Calculated properties

triclinic MgHgGe$_{2}$As$_{3}$P (P1) was studied in HISS, where its electron effective mass equals 0.09 m_0.